DFT results

Task: estimate the TM result for Fe7Ir (space group P4/mmm).
Answer: average DOS within approximately ±0.4 eV of the Fermi level 0.803 states/eV per atom, near-E_F spin polarization 8.94 % and largest single-site spin moment (m_max) 2.620 μB

Task: estimate the MS1 result for Sc4SiTe3 (space group I4/mmm).
Answer: average DOS within approximately ±0.4 eV of the Fermi level 0.441 states/eV per atom

Q: What does HSE06 hybrid DFT give for a neutral Ti vacancy defect (Vac_Ti) (site 1 of 3) in ordered Hf0.625Ti0.375C (space group P1) (supercell of 48 atoms)?
A: The average DOS within approximately ±0.4 eV of the Fermi level is 0.178 states/eV per atom.

Q: What does BEEF-vdW give for Zr substituting for Sr (9-fold site) in Sr5MgZn2 (space group Fmmm) (1 in 20)?
A: The average DOS within approximately ±0.4 eV of the Fermi level is 1.102 states/eV per atom.

Task: estimate the GGA-PBEsol result for GeSi3C3Sn (space group Pm).
Answer: average DOS within approximately ±0.4 eV of the Fermi level 0.122 states/eV per atom

Task: estimate the GGA-PBEsol result for a neutral W-on-V antisite in V6WO12 (space group R-3) (38-atom cell) (remark: doubtful: the cell isn't fully relaxed).
Answer: average DOS within approximately ±0.4 eV of the Fermi level 0.634 states/eV per atom, near-E_F spin polarization 62.81 %, M_tot per cell 21.86 μB and largest single-site spin moment (m_max) 1.586 μB

Task: estimate the DFT-LDA result for Fe incorporated on the Hf sublattice (Fe_Hf) in hexagonal HfB2 (1 out of 8) (remark: doubtful).
Answer: average DOS within approximately ±0.4 eV of the Fermi level 0.265 states/eV per atom, M_tot per cell 0.001 μB and largest single-site spin moment (m_max) 0.001 μB

Task: estimate the HSE12s result for Cl incorporated on the B sublattice (Cl_B) in YRh3B2 (space group P6/mmm) (1 out of 12) (remark: doubtful: the cell isn't fully relaxed).
Answer: average DOS within approximately ±0.4 eV of the Fermi level 0.263 states/eV per atom

Q: What does MGGAC give for a neutral Al antisite on the Co site (Al_Co) in CoAl4 (space group I4/mmm) (supercell of 25 atoms)?
A: The average DOS within approximately ±0.4 eV of the Fermi level is 0.340 states/eV per atom.

Task: estimate the r2SCAN+SOC result for a neutral Ir antisite on the Zr site (Ir_Zr) in Zr3IrCoNiAl3 (space group P3) (supercell of 27 atoms).
Answer: average DOS within approximately ±0.4 eV of the Fermi level 0.549 states/eV per atom

Q: What does HSE06 hybrid DFT give for a neutral Mo vacancy defect (Va_Mo) (site 2 of 6) in HfVMo14 (space group Cmmm) (supercell of 32 atoms)?
A: The average DOS within approximately ±0.4 eV of the Fermi level is 0.520 states/eV per atom.

Q: What does r2SCAN+SOC give for a neutral Si vacancy defect (Vac_Si) (site 2 of 2) in NpSi3 (space group P4/mmm) (supercell of 32 atoms)?
A: The average DOS within approximately ±0.4 eV of the Fermi level is 0.687 states/eV per atom, the largest single-site spin moment (m_max) is 2.984 μB and the largest absolute orbital contribution to an atom's magnetic moment is 1.281 μB.